Computed values

When the reaction [C8H17S]* + MoO2Cl2 → Cl* + [C8H17S]MoO2Cl* at a full inhibitor layer of 1-octanethiol (bound by OctSH → C8H17S* + ½ H2; 5.6 per nm²), less one molecule per cell, on bare TiN(100) (1.78 nm² cell) is calculated with optB88-vdW//r2SCAN+rVV10 (remark: not checked against measurements; other bonds change too; the reference layer relaxed to a lower form), the reaction energy between isolated reactants and isolated products is 0.99 eV. When the reaction Ru(tmm)(CO)3 → Ru(tmm)(CO)2* + CO (Ru(tmm)(CO)3 = tricarbonyl(trimethylenemethane)ruthenium) on SiC (4H polytype, (0001) surface, one H bound to each top Si) (0.98 nm² supercell) is calculated with rev-vdW-DF2//r2SCAN+rVV10 (remark: not checked against measurements; on the hexagonally stacked one of this polytype's two terraces), the E(adsorbed products) − E(separated reactants) is 1.04 eV, the reaction energy between isolated reactants and isolated products is 1.18 eV and the byproduct desorption energy, E_des is 0.14 eV. We ran rev-vdW-DF2//r2SCAN+rVV10 on the reaction HfCl4 → HfCl3* + Cl* at a full inhibitor layer of 1-octanethiol (bound by OctSH → C8H17S* + ½ H2; 5.7 per nm²), less one molecule per cell, on bare Ru(0001) (1.57 nm² cell) (remark: not checked against measurements; the reference layer relaxed to a lower form) and found that its E(adsorbed products) − E(separated reactants) is -1.04 eV. When the reaction [C6H6N]* + GaCl3 → Cl* + [C6H6N]GaCl2 at a full inhibitor layer of aniline (bound by aniline + OH* → C6H6N* + H2O; 4.5 per nm²) on amorphous Al2O3 surface bearing 7.2 OH groups per nm² (1.11 nm² supercell) is calculated with ωB97M-V//r2SCAN+rVV10 (remark: not checked against measurements; one patch of a glass that a learned potential made; the slab has a lower form), the reaction energy between isolated reactants and isolated products is 0.31 eV. When the reaction C6H15O3Si* + H2 → Si(nPr)(OMe)3 + H* at a full inhibitor layer of trimethoxy(propyl)silane (bound by Si(nPr)(OMe)3 → SiC6H15O3* + ½ H2; 1.8 per nm²) on Pt(111) (clean surface) (1.67 nm² supercell) is calculated with optB88-vdW//r2SCAN+rVV10 (remark: r2SCAN+rVV10 missed its lab check on layers' densities and losses), the E(adsorbed products) − E(separated reactants) is -0.76 eV, the reaction energy between isolated reactants and isolated products is 0.65 eV and the byproduct desorption energy, E_des is 1.40 eV. We ran optB88-vdW//r2SCAN+rVV10 on the reaction Ru(tmm)(CO)3 → Ru(tmm)(CO)2* + CO (Ru(tmm)(CO)3 = tricarbonyl(trimethylenemethane)ruthenium) at a full inhibitor layer of pyridine (bound by pyridine → pyridine*; 1.9 per nm²) on disordered RuO2/Ru(0001) with 3.8 OH nm⁻², a stand-in for ruthenium's native oxide (1.57 nm² supercell) (remark: not checked against measurements; its electronic state is in doubt; one patch of a glass that a learned potential made; the reference layer relaxed to a lower form) and found that its reaction energy between isolated reactants and isolated products is 0.50 eV. We ran r2SCAN+rVV10 on the reaction Ru(dmpd)2 → Ru(dmpd)* + dmpd* (Ru(dmpd)2 = bis(2,4-dimethylpentadienyl)ruthenium) on bare Cu(111) (1.48 nm² cell) (remark: not checked against measurements) and found that its E(adsorbed products) − E(separated reactants) is -1.30 eV. When the reaction O-H* + HfCl4 → O-HfCl3* + HCl at a full inhibitor layer of 1,2-ethanedithiol (bound by ethanedithiol + OH* → C2H5S2* + H2O; 3.3 per nm²), less one molecule per cell, on amorphous HfO2 surface bearing 6.7 OH groups per nm² (1.19 nm² supercell) is calculated with HSE06-D3(BJ)//r2SCAN+rVV10 (remark: not checked against measurements; one patch of a glass that a learned potential made), the reaction energy between isolated reactants and isolated products is -0.82 eV. When the reaction [C8H17O3P]H* + Hf(NMe2)4 → [C8H17O3P]Hf(NMe2)3* + HNMe2 (Hf(NMe2)4 = tetrakis(dimethylamido)hafnium) at a full inhibitor layer of octylphosphonic acid (bound by OctPO3H2 + OH* → PC8H18O3* + H2O; 4.1 per nm²) on amorphous SiO2 surface bearing 4.1 OH groups per nm² (1.45 nm² supercell) is calculated with ωB97M-V//r2SCAN+rVV10 (remark: not checked against measurements; a product has no bond to the surface, and might desorb; one patch of a glass that a learned potential made; the slab has a lower form), the E(adsorbed products) − E(separated reactants) is 0.35 eV. When the reaction [C8H17O3P]H* + HfCl4 → [C8H17O3P]HfCl3* + HCl at a full inhibitor layer of octylphosphonic acid (bound by OctPO3H2 + NH2* → PC8H18O3* + NH3; 4.3 per nm²) on NH2/NH-terminated amorphous Si3N4 (4.3 NH2/nm², 4.3 NH/nm²) (1.16 nm² supercell) is calculated with r2SCAN+rVV10 (remark: not checked against measurements; a chelated product may be lower; its edge-sharing tetrahedra may be unusually reactive; one patch of a glass that a learned potential made; the slab has a lower form), the reaction energy between isolated reactants and isolated products is 0.59 eV. We ran optB88-vdW//r2SCAN+rVV10 on the reaction [C4H9S]* + MoCl5 → Cl* + [C4H9S]MoCl4 at a full inhibitor layer of butanethiol (bound by BuSH + OH* → C4H9S* + H2O; 5.8 per nm²), less one molecule per cell, on hydroxylated hexagonal La2O3(0001) (10.0 OH/nm²) (1.20 nm² supercell) (remark: not checked against measurements; other bonds change too; the slab has a lower form; the surface has many forms, and lower ones may exist) and found that its reaction energy between isolated reactants and isolated products is -0.63 eV. We ran r2SCAN+rVV10 on the reaction [C2H3O2]* + HfCl4 → Cl* + [C2H3O2]HfCl3* at a full inhibitor layer of acetic acid (bound by AcOH + OH* → C2H3O2* + H2O; 4.5 per nm²), less one molecule per cell, on hydroxylated m-ZrO2(-111) with 4.5 bridging OH/nm² (1.33 nm² supercell) (remark: not checked against measurements; in the adsorbed product the ligand only bridges to the surface) and found that its E(adsorbed products) − E(separated reactants) is -2.57 eV. When the reaction Si-H* + RuO4 → Si-(RuO4·H)* on Si(110), with one H on each top Si atom (1.25 nm² cell) is calculated with optB88-vdW//r2SCAN+rVV10 (remark: not checked against measurements), the E(adsorbed products) − E(separated reactants) is -2.66 eV. When the reaction Hf(NMe2)4 → Hf(NMe2)3* + NMe2* (Hf(NMe2)4 = tetrakis(dimethylamido)hafnium) at a full inhibitor layer of diethyl disulfide (bound by Et2S2 → 2 C2H5S*; 2.7 per nm²), less one molecule per cell, on W(110) (clean surface) (1.48 nm² supercell) is calculated with optB88-vdW//r2SCAN+rVV10 (remark: not checked against measurements; the inhibitors move aside, over an unknown barrier; the reference layer relaxed to a lower form), the E(adsorbed products) − E(separated reactants) is -0.60 eV. We ran rev-vdW-DF2//r2SCAN+rVV10 on the reaction Mo(cht)(CO)2* + H2 → MoH(CO)2(cht·H)* (with further changes of bonds) on non-crystalline Ta2O5 (OH coverage 4.7 nm⁻²) carrying the Mo(cht)(CO)2* fragment of Mo(cht)(CO)3 → Mo(cht)(CO)2* + CO (1.27 nm² supercell) (remark: not checked against measurements; one patch of a glass that a learned potential made; other bonds change too; the slab has a lower form) and found that its E(adsorbed products) − E(separated reactants) is 0.50 eV. When the reaction Cl* + SiH3Cl → H* + SiH2Cl2 on Cl/Si0.5Ge0.5(100)-(2×1) (two Cl per dimer, one on each atom) (1.22 nm² supercell) is calculated with HSE06-D3(BJ)//r2SCAN+rVV10 (remark: not checked against measurements; one random arrangement of the alloy), the E(adsorbed products) − E(separated reactants) is -0.20 eV, the reaction energy between isolated reactants and isolated products is -0.06 eV and the byproduct desorption energy, E_des is 0.15 eV. When the reaction Ru(tmm)(CO)3 → C7H5O3Ru* + H* (by C-H scission; Ru(tmm)(CO)3 = tricarbonyl(trimethylenemethane)ruthenium) on bare WC(0001), ending in W (0.88 nm² cell) is calculated with rev-vdW-DF2//r2SCAN+rVV10 (remark: not checked against measurements), the E(adsorbed products) − E(separated reactants) is -6.31 eV. We ran optB88-vdW//r2SCAN+rVV10 on the reaction MoO2Cl2 → MoO2Cl* + Cl* at a full inhibitor layer of aniline (bound by aniline → C6H6N* + ½ H2; 3.9 per nm²) on bare cubic TaN(100), distorted (1.54 nm² cell) (remark: not checked against measurements; a surface atom is drawn up, over an unknown barrier; its electronic state is in doubt; the ideal slab's distortion is peculiar to this cell) and found that its E(adsorbed products) − E(separated reactants) is -1.12 eV. We ran r2SCAN+rVV10 on the reaction O-H* + MoCl5 → O-MoCl4* + HCl at a full inhibitor layer of butylphosphonic acid (bound by BuPO3H2 + OH* → PC4H10O3* + H2O; 3.4 per nm²), less one molecule per cell, on amorphous MoO3, OH coverage 4.1 nm⁻² (native MoOx model) (1.46 nm² supercell) (remark: not checked against measurements; includes a rearrangement of the surface; one patch of a glass that a learned potential made; the reference layer relaxed to a lower form) and found that its reaction energy between isolated reactants and isolated products is -0.10 eV. When the reaction [C4H9S]* + MoCl5 → Cl* + [C4H9S]MoCl4 at a full inhibitor layer of butanethiol (bound by BuSH → C4H9S* + H*; 3.6 per nm²) on adsorbate-free (111) surface of CoSi2 whose outermost trilayer is Si-Co-Si (1.10 nm² supercell) is calculated with optB88-vdW//r2SCAN+rVV10 (remark: not checked against measurements; other bonds change too), the E(adsorbed products) − E(separated reactants) is -0.99 eV and the reaction energy between isolated reactants and isolated products is 0.24 eV. When the reaction Ru(EtCp)2 → C14H17Ru* + H* (by C-H scission, and then H2O leaves to the gas; Ru(EtCp)2 = bis(ethylcyclopentadienyl)ruthenium) at a full inhibitor layer of 3-hexyne (bound by hexyne + H* → C6H11*; 2.8 per nm²) on wurtzite CoO(0001) with 5.7 bridging OH per nm² (a model of cobalt's native oxide) (1.40 nm² cell) is calculated with HSE06-D3(BJ)//r2SCAN+rVV10 (remark: not checked against measurements), the E(adsorbed products) − E(separated reactants) is 1.38 eV and the reaction energy between isolated reactants and isolated products is 2.06 eV. When the reaction C2H5O* + H2O → EtOH + OH* at a full inhibitor layer of ethanol (bound by EtOH + OH* → C2H5O* + H2O; 3.4 per nm²) on amorphous WO3 with 4.1 OH/nm² (model of the native oxide on W) (1.46 nm² supercell) is calculated with ωB97M-V//r2SCAN+rVV10 (remark: r2SCAN+rVV10 missed its lab check on layers' densities and losses; one patch of a glass that a learned potential made), the E(adsorbed products) − E(separated reactants) is 0.28 eV, the reaction energy between isolated reactants and isolated products is 0.34 eV, the ΔE_rxn (separated reactants → separated products, surface annealed) is 0.20 eV and the byproduct desorption energy, E_des is 0.05 eV. We ran optB88-vdW//r2SCAN+rVV10 on the reaction MoH(C5H5)2* + H2 → MoH2(C5H5)2* + H* (with that H on an atom that held the fragment, and then MoC10H12 leaves to the gas) on a-TiO2 at 4.1 OH nm⁻² with surface-bound O-MoH(C5H5)2* from the Cp2MoH2 + O-H* step with H2 elimination (1.46 nm² supercell) (remark: not checked against measurements; one patch of a glass that a learned potential made) and found that its E(adsorbed products) − E(separated reactants) is -0.64 eV, its reaction energy between isolated reactants and isolated products is 0.76 eV and its byproduct desorption energy, E_des is 1.40 eV. We ran HSE06-D3(BJ)//r2SCAN+rVV10 on the reaction Ru(EtCp)* + H2 → RuH* + EtCpH on AlN(0001), with NH2 on three in four of the top Al atoms and NH3 on the rest, carrying the product of N-H* + Ru(EtCp)(dmpd) → N-Ru(EtCp)* + Hdmpd (1.00 nm² supercell) (remark: not checked against measurements; a structure isn't fully relaxed; the polar slab has an unscreened field; the precursor's own reaction is doubtful) and found that its reaction energy between isolated reactants and isolated products is 2.81 eV and its byproduct desorption energy, E_des is 1.93 eV.